CaCrRuP2 (space group I-4m2) was studied in DFT-r2SCAN, where its ε2^inter(0.5 eV) equals 14, its ε2^inter(0.75 eV) equals 25, its ε2^inter(1 eV) equals 19, its ε2^inter(1.25 eV) equals 13, its ε2^inter(1.5 eV) equals 17 and its ε2^inter(2 eV) equals 16.
Within DFT-r2SCAN, YRhSi3 (space group Cmmm) is found to have an ε2^inter(0.5 eV) of 51, an ε2^inter(0.75 eV) of 34, an ε2^inter(1 eV) of 23, an ε2^inter(1.25 eV) of 16, an ε2^inter(1.5 eV) of 15 and an ε2^inter(2 eV) of 12.
Zr2RhCu (space group P21/m) was studied in DFT-r2SCAN, where its ε2^inter(0.5 eV) equals 68, its ε2^inter(0.75 eV) equals 54, its ε2^inter(1 eV) equals 43, its ε2^inter(1.25 eV) equals 33, its ε2^inter(1.5 eV) equals 27 and its ε2^inter(2 eV) equals 19.
Within DFT-r2SCAN, Y4GeTeS2 (space group P2/m) is found to have an ε2^inter(3 eV) of 6.6 and an ε2^inter(5 eV) of 7.1.
Within DFT-r2SCAN, TaVMn2Ir2Al2 (space group P-4m2) is found to have an ε2^inter(3 eV) of 37 and an ε2^inter(5 eV) of 9.4.
Within DFT-r2SCAN, Zr4RhSi (space group I422) is found to have an ε2^inter(3 eV) of 14 and an ε2^inter(5 eV) of 9.9.
BaSc2Sb2 (space group I4/mmm) was studied in r2SCAN+rVV10, where its ε2^inter(0.5 eV) equals 9.6, its ε2^inter(0.75 eV) equals 6.7, its ε2^inter(1 eV) equals 3.7, its ε2^inter(1.25 eV) equals 3.5, its ε2^inter(1.5 eV) equals 5.0 and its ε2^inter(2 eV) equals 9.6.
Within DFT-r2SCAN, Ru5PdGa6 (space group Immm) is found to have an ε2^inter(0.5 eV) of 71, an ε2^inter(0.75 eV) of 27, an ε2^inter(1 eV) of 15, an ε2^inter(1.25 eV) of 10, an ε2^inter(1.5 eV) of 8.4 and an ε2^inter(2 eV) of 11.
Within DFT-r2SCAN, Ir2ZnIn4 (space group R-3m) is found to have an ε2^inter(0.5 eV) of 67, an ε2^inter(0.75 eV) of 42, an ε2^inter(1 eV) of 30, an ε2^inter(1.25 eV) of 25, an ε2^inter(1.5 eV) of 18 and an ε2^inter(2 eV) of 16.
Within r2SCAN+rVV10, La4Y3ScSe8 (space group R-3m) is found to have an ε2^inter(3 eV) of 1.6 and an ε2^inter(5 eV) of 6.3.
Sc8P3Se4S (space group R-3m) was studied in DFT-r2SCAN, where its ε2^inter(0.5 eV) equals 19, its ε2^inter(0.75 eV) equals 4.7, its ε2^inter(1 eV) equals 3.3, its ε2^inter(1.25 eV) equals 12, its ε2^inter(1.5 eV) equals 6.4 and its ε2^inter(2 eV) equals 4.5.
MgPd6In (space group P-6m2) was studied in DFT-r2SCAN, where its ε2^inter(0.5 eV) equals 83, its ε2^inter(0.75 eV) equals 43, its ε2^inter(1 eV) equals 27, its ε2^inter(1.25 eV) equals 25, its ε2^inter(1.5 eV) equals 23 and its ε2^inter(2 eV) equals 19.
La3Ga2Al3 (space group Cmcm) was studied in DFT-r2SCAN, where its ε2^inter(0.5 eV) equals 43, its ε2^inter(0.75 eV) equals 37, its ε2^inter(1 eV) equals 28, its ε2^inter(1.25 eV) equals 25, its ε2^inter(1.5 eV) equals 21 and its ε2^inter(2 eV) equals 18.
Zr3CoAl3Sn2 (space group P-62m) was studied in DFT-r2SCAN, where its ε2^inter(3 eV) equals 18 and its ε2^inter(5 eV) equals 13.
Within DFT-r2SCAN, MgPd4In (space group Cmmm) is found to have an ε2^inter(0.5 eV) of 50, an ε2^inter(0.75 eV) of 23, an ε2^inter(1 eV) of 17, an ε2^inter(1.25 eV) of 14, an ε2^inter(1.5 eV) of 14 and an ε2^inter(2 eV) of 11.
HfNiAs (space group Pnma) was studied in DFT-r2SCAN, where its ε2^inter(0.5 eV) equals 40, its ε2^inter(0.75 eV) equals 35, its ε2^inter(1 eV) equals 26, its ε2^inter(1.25 eV) equals 19, its ε2^inter(1.5 eV) equals 18 and its ε2^inter(2 eV) equals 20.
Y2Pd3GaSi4 (space group P-4m2) was studied in DFT-r2SCAN, where its ε2^inter(3 eV) equals 14 and its ε2^inter(5 eV) equals 7.9.
RhPd2In6 (space group P-3m1) was studied in DFT-r2SCAN, where its ε2^inter(3 eV) equals 11 and its ε2^inter(5 eV) equals 4.4.
Within DFT-r2SCAN, Pd5PbSi (space group P4/mmm) is found to have an ε2^inter(3 eV) of 11 and an ε2^inter(5 eV) of 5.9.
Sr2CuSn3 (space group Fmmm) was studied in DFT-r2SCAN, where its ε2^inter(0.5 eV) equals 23, its ε2^inter(0.75 eV) equals 18, its ε2^inter(1 eV) equals 15, its ε2^inter(1.25 eV) equals 12, its ε2^inter(1.5 eV) equals 15 and its ε2^inter(2 eV) equals 23.
Within DFT-r2SCAN, La2PdCu3Sb4 (space group P-4m2) is found to have an ε2^inter(3 eV) of 13 and an ε2^inter(5 eV) of 7.7.
Within DFT-r2SCAN, Ru3RhGa4 (space group Pmmm) is found to have an ε2^inter(3 eV) of 12 and an ε2^inter(5 eV) of 5.5.
Within DFT-r2SCAN, antiperovskite Tb3InN is found to have an ε2^inter(0.5 eV) of 0.01, an ε2^inter(0.75 eV) of 0.00, an ε2^inter(1 eV) of 0.20, an ε2^inter(1.25 eV) of 9.1, an ε2^inter(1.5 eV) of 15 and an ε2^inter(2 eV) of 32.
Within DFT-r2SCAN, Pt8AuB5 (space group C2/m) is found to have an ε2^inter(3 eV) of 16 and an ε2^inter(5 eV) of 11.
Hf2ZrAlN (space group Cmcm) was studied in DFT-r2SCAN, where its ε2^inter(3 eV) equals 12 and its ε2^inter(5 eV) equals 7.0.
MoMn4Al (space group F-43m) was studied in DFT-r2SCAN, where its ε2^inter(0.5 eV) equals 81, its ε2^inter(0.75 eV) equals 60, its ε2^inter(1 eV) equals 40, its ε2^inter(1.25 eV) equals 37, its ε2^inter(1.5 eV) equals 33 and its ε2^inter(2 eV) equals 31.
Within DFT-r2SCAN, Y2RhAuGa4 (space group Amm2) is found to have an ε2^inter(0.5 eV) of 44, an ε2^inter(0.75 eV) of 26, an ε2^inter(1 eV) of 23, an ε2^inter(1.25 eV) of 26, an ε2^inter(1.5 eV) of 25 and an ε2^inter(2 eV) of 21.
La4RhAg3 (space group P4/mmm) was studied in DFT-r2SCAN, where its ε2^inter(3 eV) equals 10 and its ε2^inter(5 eV) equals 6.1.
Sn5PTe4 (space group Imm2) was studied in r2SCAN+rVV10, where its ε2^inter(3 eV) equals 18 and its ε2^inter(5 eV) equals 4.3.
MgPt9Zn2 (space group P4/mmm) was studied in DFT-r2SCAN, where its ε2^inter(3 eV) equals 12 and its ε2^inter(5 eV) equals 4.6.
Within DFT-r2SCAN, WFeCo2 (space group Fm-3m) is found to have an ε2^inter(0.5 eV) of 24, an ε2^inter(0.75 eV) of 26, an ε2^inter(1 eV) of 18, an ε2^inter(1.25 eV) of 20, an ε2^inter(1.5 eV) of 23 and an ε2^inter(2 eV) of 28.
Ti2Zn2C (space group R-3m) was studied in DFT-r2SCAN, where its ε2^inter(0.5 eV) equals 36, its ε2^inter(0.75 eV) equals 46, its ε2^inter(1 eV) equals 57, its ε2^inter(1.25 eV) equals 60, its ε2^inter(1.5 eV) equals 45 and its ε2^inter(2 eV) equals 26.